GaS5SnSr2 [Cmc21, #36] by r2SCAN -> plasma frequency 1.76 eV, rms Fermi velocity ⟨v_F²⟩^(1/2) 2.63 ×10⁵ m/s, ρλ 44.2 ×10⁻¹⁶ Ω m², min. plasma freq. 1.34 eV, maximum plasma energy ħω_p 2.27 eV, electrical resistivity times electron mean free path (ρ·λ) for transport along the best axis 25.2 ×10⁻¹⁶ Ω m²
CuGaSe3Ti [Cmcm, #63] by r2SCAN -> plasma frequency 0.66 eV, rms Fermi velocity ⟨v_F²⟩^(1/2) 2.24 ×10⁵ m/s, ρλ 292 ×10⁻¹⁶ Ω m², min. plasma freq. 0.20 eV, maximum plasma energy ħω_p 1.01 eV, electrical resistivity times electron mean free path (ρ·λ) for transport along the best axis 131 ×10⁻¹⁶ Ω m²
CoCuZr2 [P4/mmm, #123] by r2SCAN -> plasma frequency 4.52 eV, rms Fermi velocity ⟨v_F²⟩^(1/2) 4.42 ×10⁵ m/s, ρλ 11.7 ×10⁻¹⁶ Ω m², min. plasma freq. 4.47 eV, maximum plasma energy ħω_p 4.61 eV, electrical resistivity times electron mean free path (ρ·λ) for transport along the best axis 11.2 ×10⁻¹⁶ Ω m²
Au3BiGa2 [Pmmn, #59] by r2SCAN -> plasma frequency 5.32 eV, rms Fermi velocity ⟨v_F²⟩^(1/2) 8.54 ×10⁵ m/s, ρλ 15.5 ×10⁻¹⁶ Ω m², min. plasma freq. 4.39 eV, maximum plasma energy ħω_p 6.18 eV, electrical resistivity times electron mean free path (ρ·λ) for transport along the best axis 11.9 ×10⁻¹⁶ Ω m²
CRu2SrZn2 [P4/mmm, #123] by r2SCAN -> plasma frequency 2.87 eV, rms Fermi velocity ⟨v_F²⟩^(1/2) 3.43 ×10⁵ m/s, ρλ 23.6 ×10⁻¹⁶ Ω m², min. plasma freq. 2.83 eV, maximum plasma energy ħω_p 2.94 eV, electrical resistivity times electron mean free path (ρ·λ) for transport along the best axis 21.7 ×10⁻¹⁶ Ω m²
Pd4ScZn5 [P4/mmm, #123] by r2SCAN -> plasma frequency 4.73 eV, rms Fermi velocity ⟨v_F²⟩^(1/2) 5.35 ×10⁵ m/s, ρλ 13.1 ×10⁻¹⁶ Ω m², min. plasma freq. 3.37 eV, maximum plasma energy ħω_p 5.28 eV, electrical resistivity times electron mean free path (ρ·λ) for transport along the best axis 10.3 ×10⁻¹⁶ Ω m²
La4OSn2 [P21/m, #11] by r2SCAN -> plasma frequency 1.13 eV, rms Fermi velocity ⟨v_F²⟩^(1/2) 2.05 ×10⁵ m/s, ρλ 85.0 ×10⁻¹⁶ Ω m², min. plasma freq. 0.93 eV, maximum plasma energy ħω_p 1.37 eV, electrical resistivity times electron mean free path (ρ·λ) for transport along the best axis 60.6 ×10⁻¹⁶ Ω m²
Ba2CuAu6Bi [C2/m] by r2SCAN -> plasma frequency 3.18 eV, rms Fermi velocity ⟨v_F²⟩^(1/2) 5.40 ×10⁵ m/s, ρλ 28.7 ×10⁻¹⁶ Ω m², min. plasma freq. 2.10 eV, maximum plasma energy ħω_p 3.87 eV, electrical resistivity times electron mean free path (ρ·λ) for transport along the best axis 20.8 ×10⁻¹⁶ Ω m²